First-principles data

We ran WC on CaPbF<sub>4</sub> [R-3m] (-2% isotropic strain within the (0001) plane) and found that its volume is 14.8 Å³/atom.
We ran PBEsol on KCuTiN2 [P-4m2, no. 115] (+0.5% (001) biaxial strain) and found that its mean electron mass is 0.45 m_e.
When Mg<sub>2</sub>ZnPd [Fm-3m] is calculated with WC, the energy of formation is -0.41 eV/atom.
We ran revPBE on RuRh [Cmmm] (at the lattice parameters of RuAg) and found that its net moment is 0.40 μB/atom.
We ran r2SCAN on PbFCl-type SrFBr ([110] axis strained uniaxially by -2%) and found that its calculated smallest direct gap is 5.867 eV.
We ran TASK on NaMgAs [P4/nmm] and found that its calculated band gap is 3.04 eV.
We ran PBE on Al<sub>2</sub>AsSb [Cm] (ordered, space group Cm, 50% unlike pairs) (remark: doubtful: it includes the strain energy of another functional's geometry) and found that its energy relative to the Cm order with 44% unlike pairs is 3.723 meV/atom.
When Sr<sub>2</sub>HfSnO<sub>6</sub> [P4/mbm] is calculated with PBE0, the calculated band gap is 5.43 eV.
We ran PBE on ReCu [P4/mmm] and found that its bulk modulus is 242 GPa.
We ran optB88-vdW on HfTeSe [P3m1] and found that its volume is 28.7 Å³/atom.
When CaCoNiSb2 [I-4m2] is calculated with AM05, the density of states within about 0.2 eV of the Fermi level is 0.852 states/eV per atom, the spin polarisation near the Fermi level is -27.54 % and the largest spin moment on one atom is 0.498 μB.
We ran PET-MAD-S 1.6 (machine-learned potential) on Na<sub>2</sub>Au<sub>2</sub>TeSe [P4mm] (at 1 GPa) (remark: without LO-TO splitting) and found that its top optical phonon is 173 cm-1.